DFT results

| compound | symmetry | functional | remark | direct optical absorption onset E_onset at 1 μm⁻¹ [eV] | calculated absorption onset relative to the band gap [eV] | direct optical absorption onset E_onset at 10 μm⁻¹ [eV] | α_direct at λ = 589 nm [per μm] | ideal solar cell efficiency for a 0.5 μm thick absorber with direct absorption only [%] |
|---|---|---|---|---|---|---|---|---|
| trigonal PrSrIO6 | P-31c | r2SCAN shifted to the HSE06 gap | 4f levels left out | 4.95 | 0.48 | 5.36 | 0.00 | 0.0 |
| LaPtF7 | P21/c | r2SCAN shifted to the HSE06 gap | - | 4.94 | 0.14 | 7.03 | 0.00 | 0.0 |
| orthorhombic perovskite praseodymium indate | - | r2SCAN shifted to the HSE06 gap | 4f levels left out | 4.69 | 0.48 | 5.24 | 0.00 | 0.0 |
| rhombohedral ScTl2RbBr6 | R-3 | r2SCAN+rVV10 shifted to the HSE06 gap | - | 4.24 | 0.04 | 4.43 | 0.00 | 0.0 |
| triclinic C17H18N2O | P-1 | r2SCAN+rVV10 shifted to the HSE06 gap | - | 3.59 | 0.03 | 3.66 | 0.00 | 1.0 |
| trigonal HfAg2F8 | P-3m1 | r2SCAN shifted to the HSE06 gap | - | 2.78 | 0.03 | 2.79 | 0.00 | 7.3 |
| tetragonal CdHgCaF6 | P4_2nm | r2SCAN shifted to the HSE06 gap | - | 5.22 | 0.75 | 6.06 | 0.00 | 0.0 |
| tetragonal Ni2O5S | I4_1/amd | r2SCAN+U shifted to the HSE06 gap | - | 4.41 | 0.27 | 5.13 | 0.00 | 0.0 |